rhombohedral Sb₄Se₃ (space group R3̄m, no. 166), Oᵢ⁰, 28-atom cell, Se-rich by SevenNet-0 (machine-learned potential) (remark: doubtful: it includes the strain energy of another functional's geometry) → E_f -0.68 eV
monoclinic ZnVF₅ (space group C2/c, no. 15), O_{F} (site 1 of 3), 10% O by r²SCAN+D3(BJ)-ATM (remark: doubtful) → computed largest E_g near the Fermi energy 2.661 eV
tetragonal Al₂SSe₂ (space group I4₁md, no. 109), Cl_{S}, 1 in 6 by r²SCAN+rVV10 → ΔE_sub 1.55 eV
BaIr2PdGa4 (space group R-3m), (11-20) surface, 8.5 Å film by DFT-HSE06 → computed E_gap 0.00 eV